Within PET-OMAD-S (machine-learned potential), Li₃MgCd₄ (#115) is found to have a volume of 18.4 Å³ per atom.
Within GW (G0W0@HSE06), CSe (Pnma) (at 0.5 GPa) is found to have a calculated smallest direct gap of 5.587 eV.
Rb2CaMgBi2 (P-4m2) was studied in PET-OMat-S+D3(BJ) (machine-learned potential), where its elastic constant C44 equals 7.30 GPa, its Poisson's ratio (Hill average) equals 0.269, its longitudinal speed of sound in a polycrystal equals 2.638 km/s, its transverse speed of sound in a polycrystal equals 1.483 km/s and its elastic Debye temperature equals 146.1 K.
WTa2 (P-1) was studied in MS1, where its density of states within about 0.2 eV of the Fermi level equals 0.929 states/eV per atom.
LiYTi₂O₆ (#146) was studied in r²SCAN (remark: doubtful), where its mean electron mass equals 2.62 electron masses.
ordered Hg₀.₅Zn₀.₅Se (#6) was studied in HSE, where its calculated band gap equals 0.95 eV.
Mg3Al2P4 (C2/c) was studied in GGA-PBEsol, where its static permittivity equals 19.8.
Within r²SCAN, Ru₂CoPt₄Ti (#123) (remark: not the ground state) is found to have a net moment of 0.55 μB per atom.
Within r²SCAN, GdGaO3 (Pm-3m) is found to have an onset of strong absorption (10 per μm) of 4.620 eV, a reflectance at 589 nm of 14.76 %, a refractive index at 589 nm of 2.248, an extinction coefficient at 589 nm of 0.000, a refractive index at 193 nm of 2.505 and an extinction coefficient at 193 nm of 1.071.
Within MACE-MPA-0 (machine-learned potential), Ti5WRu4 (P4/mmm) (at 8 GPa) is found to have a volume of 14.4 Å³ per atom.
Within r²SCAN, LuMoO₄ (#15) is found to have a density of states within about 0.4 eV of the Fermi level of 0.177 states/eV per atom, a spin polarisation near the Fermi level of 97.86 % and a largest spin moment on one atom of 0.817 μB.
SrIn (#221) was studied in HSE, where its longitudinal speed of sound in a polycrystal equals 3.272 km/s, its transverse speed of sound in a polycrystal equals 1.906 km/s and its elastic Debye temperature equals 195.2 K.
Co₃BSn (#221) (+2.25% shear strain between [001] and [110]) was studied in r²SCAN, where its calculated band gap equals 0.00 eV.
Mg₃ZnGa₂P₂N₈ (#1) was studied in r²SCAN, where its energy of formation equals -0.88 eV per atom.
Hf₃TiRh₄Si₄ (#8) was studied in HSE (remark: doubtful: it includes the strain energy of another functional's geometry), where its energy relative to the Pm order equals 1.019 meV/atom.
Within r²SCANh, hexagonal-diamond germanium (#194) is found to have a calculated band gap of 0.52 eV.
C₁₂H₈N₂Te₄ (#2) was studied in HSE06+D3(BJ), where its density of states within about 0.4 eV of the Fermi level equals 0.062 states/eV per atom.
Zr2FeIr2CoGa2 (P-4m2) was studied in HSE, where its lowest optical phonon at the zone centre (negative if imaginary) equals 112.5 cm⁻¹.
In experiments on Ne (solid, Fm-3m), the electron mass is 0.5 m_e (from Wannier series of Xe impurity, impurity exciton spectra). Within HISS, Ne (neon) (#225) is found to have a mean electron mass of 0.77 electron masses.
Within DFT-LDA, CrMoN₂ (#123) (at 9 GPa) is found to have a density of states within about 0.2 eV of the Fermi level of 0.737 states/eV per atom, a mean Fermi velocity of 3.897 10⁵ m/s, a spin polarisation near the Fermi level of 11.87 % and a largest spin moment on one atom of 1.791 μB.
Within BEEF-vdW, Fe6GaAl5 (Cmmm) (spins alternating (001) planes) is found to have a volume of 12.0 Å³ per atom.
Within LDA+U, InCrGaF₆ (#5) is found to have a largest spin moment on one atom of 3.760 μB.
MoCr2C (Cmcm) was studied in r²SCAN, where its lattice constant a equals 2.930 Å, its lattice constant b equals 8.532 Å, its lattice constant c equals 6.707 Å, its density equals 8.398 g/cm³, its mean distance to the nearest neighbour equals 2.130 Å and its shortest distance from Mo to its first shell of neighbours equals 2.286 Å.
Hf₂Ni₂AlAs (#122) (-1% uniaxial strain along [001]) was studied in r²SCAN+rVV10, where its hole mass (harmonic mean over directions) equals 0.585 m_e, its energy relative to the unstrained cell equals 1.134 meV/atom and its uniaxial stress, positive in tension equals -2.214 GPa.